{"formula": "isolated neutral Ca–Cu atom pair", "case": "lowest electronic state found, head-on collision, by centre-of-mass energy", "xc": "scalar-relativistic LDA", "remark": "not checked against measurements", "internuclear separation at closest approach for E = 1 eV [Å]": 1.738, "internuclear separation at closest approach for E = 3 eV [Å]": 1.614, "internuclear separation at closest approach for E = 10 eV [Å]": 1.401, "internuclear separation at closest approach for E = 30 eV [Å]": 1.180, "internuclear separation at closest approach for E = 100 eV [Å]": 0.924, "internuclear separation at closest approach for E = 300 eV [Å]": 0.705}
{"formula": "amorphous Al2O3 on amorphous InGaZnO4", "case": "O atom (bonded to 2 Al at 1.76 to 1.84 Å and 1 Zn at 2.03 Å; 0.3 Å into the amorphous Al2O3 from the interface) in a stack", "xc": "HSE06 hybrid DFT", "remark": "one small model of the interface", "ground-state IAO charge of O [e]": -0.98}